DFT results

Within PBE0-D3(BJ)//ωB97X-D3(BJ), the gas-phase dissociation Me2NNH2 → CH3NNH2 + CH3 (parent molecule: 1,1-dimethylhydrazine) (remark: not checked against measurements) is found to have an energy required to break the bond at T = 0 K of 2.54 eV.

Within r2SCAN-D4//ωB97X-D3(BJ), the gas-phase dissociation Hf(SiMe3)Cl3 → Hf(SiMe3)Cl2 + Cl (remark: not checked against measurements) is found to have an energy required to break the bond at T = 0 K of 5.57 eV.

Within PBE0-D3(BJ)//ωB97X-D3(BJ), the gas-phase dissociation Ga(AsH3) → Ga + AsH3 (remark: not checked against measurements) is found to have an energy required to break the bond at T = 0 K of 0.25 eV.

Within PBE0-D3(BJ)//ωB97X-D3(BJ), cleavage of the CHFBr–I bond in gas-phase CHFBrI (remark: not checked against measurements) is found to have an energy required to break the bond at T = 0 K of 2.05 eV.

the gas-phase dissociation GaMeBr2 → GaBr2 + CH3 was studied in CCSD(T)//ωB97X-D3(BJ) (remark: not checked against measurements), where its energy required to break the bond at T = 0 K equals 3.16 eV.

the gas-phase dissociation Si(OH)3(OMe) → Si(OH)2(OMe) + OH was studied in PBE0-D3(BJ)//ωB97X-D3(BJ) (remark: not checked against measurements), where its energy required to break the bond at T = 0 K equals 5.63 eV.

the gas-phase dissociation Ta(NEt)I3 → Ta(NEt)I2 + I was studied in r2SCAN-D4//ωB97X-D3(BJ) (remark: not checked against measurements), where its energy required to break the bond at T = 0 K equals 3.50 eV.

the gas-phase dissociation B(tBu)Cl2 → BCl2 + tBu was studied in B2GP-PLYP-D3(BJ)//ωB97X-D3(BJ) (remark: not checked against measurements), where its energy required to break the bond at T = 0 K equals 4.07 eV.